- Ru/Pt(111) (single adatom): r²SCAN+rVV10 d_TS(ad–Pt), shortest, lowest-barrier hop 2.42 Å, height h at the TS of the most favorable hop, above the top atom of the clean surface 1.80 Å, Bader charge at the transition state of the lowest-barrier hop 0.54 e, absolute value of the Hirshfeld-projected spin moment on the adatom, easiest-hop TS 2.87 Bohr magnetons